Q: What does HSE06 give for an O vacancy with added H and F near the interface of orthorhombic Hf0.5Zr0.5O2(100) on amorphous SiO2 (0.3 Å into the orthorhombic Hf0.5Zr0.5O2 from interface 1) (remark: one site in one model; this method missed its lab check)?
A: The isotropic Zr-91 hyperfine coupling constant of the atom with the largest spin density, charge state -1 is 85.9 MHz.